DFT results

NbTi5C6 in C2/m / DFT-PBEsol / lowest optical-branch frequency at the BZ center (negative for an imaginary mode) 233.1 cm⁻¹